Calculated properties

Formula; Symmetry; Functional; Result
orthorhombic Rb₄Cu₂BiAs; Amm2; r2SCAN+rVV10; "electron occupation of the 6p subshell per bismuth atom 4.5; occupied Bi 6p band center relative to the valence band maximum -1.24 eV; electron occupation of the 4s subshell per arsenic atom 1.8; occupied As 4s band center relative to the valence band maximum -9.88 eV; electron occupation of the 4p subshell per arsenic atom 4.6; occupied As 4p band center relative to the valence band maximum -1.57 eV"
orthorhombic Zr₃NiPt₂ZnAl₂; Amm2; r2SCAN meta-GGA; "free-carrier plasma energy without interband screening 3.38 eV; minimum principal-axis bare plasma energy ħω_p,min 1.32 eV; lowest plasmon energy 15.61 eV; absorptance averaged over the solar spectrum in the opaque limit 43 %; visible transmittance T_vis at a film thickness of 10 nm 19 %; hyperbolic bandwidth 0.39 eV"
rhombohedral K₄RaU₃O₁₂; R3̄m; HSE06 hybrid DFT; computed energy band gap 4.01 eV
monoclinic NbOI₂Cl; C2; r2SCAN+rVV10; "d_NN(Nb–O) 1.81 Å; d_NN(Nb–Cl) 2.54 Å; d_NN(Nb–I) 2.66 Å"
orthorhombic C₁₂H₁₂N₄NiO₄; Fddd; r2SCAN+rVV10; "mean Bader charge on nickel atoms 1.31 e; mean Bader charge on carbon atoms 0.54 e; mean Bader charge on oxygen atoms -1.24 e; mean Bader charge on nitrogen atoms -1.33 e; mean Bader charge on hydrogen atoms 0.21 e"
tetragonal Ba₂HBr₂F; P4̄m2; r2SCAN+rVV10; E(VB) − E(VB−1) 0.98 eV
monoclinic Sr₂CoMoO₆; P2₁/c; HSE06 hybrid DFT; computed energy band gap 2.60 eV
trigonal RbNaMnCl₆; P312; HSE06 hybrid DFT; computed energy band gap 2.39 eV
orthorhombic ordered Ba₀.₅Ca₀.₅Mg₃; Amm2; r2SCAN meta-GGA; "electron occupation of the 5p subshell per barium atom 6.0; DOS-weighted average of E − E_F over occupied Ba 5p states -13.72 eV"
KYCuSe3; P21/m; r2SCAN+rVV10; "hyperbolic bandwidth 0.00 eV; ⟨ε_2^inter⟩ (800–2500 nm) 3.4"
NbCoRhZn; F-43m; r2SCAN meta-GGA; "R at λ = 450 nm 57 %; R at λ = 550 nm 54 %; R at λ = 633 nm 53 %; R at λ = 650 nm 53 %"
rhombohedral KBe₂CrF₈; R3̄; r2SCAN+U; "hull distance 11 meV per atom; D_calc 2.88 g cm⁻³"
orthorhombic EuNi₂P₄; Fddd; r2SCAN meta-GGA; "principal EFG component V_zz at the Eu site 6.53 ×10²¹ V/m²; (V_xx − V_yy)/V_zz at the Eu site 0.77; abs(C_Q) for Eu 143 MHz; highest-frequency Eu NQR line 39.2 MHz; principal EFG component V_zz at the Ni site -1.89 ×10²¹ V/m²; (V_xx − V_yy)/V_zz at the Ni site 0.43"
orthorhombic Li₂GeO₃; Cmc2₁; r2SCAN meta-GGA; "principal EFG component V_zz at the Li site 0.171 ×10²¹ V/m²; (V_xx − V_yy)/V_zz at the Li site 0.41; abs(C_Q) for Li 0.166 MHz; highest-frequency Li NQR line 0.085 MHz; principal EFG component V_zz at the Ge site -12.4 ×10²¹ V/m²; (V_xx − V_yy)/V_zz at the Ge site 0.68"
monoclinic AmTiO₃Cl; C2/m; r2SCAN meta-GGA; computed energy band gap 0.35 eV
Cu2ZnO4; I41/a; r2SCAN meta-GGA; "electron occupation of the 3d subshell per copper atom 9.0; occupied Cu 3d band center relative to the valence band maximum -3.24 eV; electron occupation of the 3d subshell per zinc atom 9.9; occupied Zn 3d band center relative to the valence band maximum -4.43 eV; electron occupation of the 2p subshell per oxygen atom 5.0; occupied O 2p band center relative to the valence band maximum -3.12 eV"